compound, system, method, remark, ⁷¹Ga C_Q [MHz], quadrupolar asymmetry parameter η_Q
amorphous InGaZnO4 of low density (5.53 g/cm³), "Ga atom (bonded to 4 O; to 5 O without the defect; 3.14 Å from the defect) at an O vacancy holding one H (charge -1; as H on metal; the missing O was bonded to 1 In and 2 Zn; nearest metals Zn at 1.2 Å, In at 1.9 Å, Zn at 2.1 Å, Ga at 3.1 Å and Zn at 3.7 Å)", DFT (r2SCAN), "such values missed their lab check; a learned potential made the glass; metals trap two of the electrons, and in HSE06 such forms are almost never as stable as charge +1; includes a lasting rearrangement of the glass", -10.0, 0.67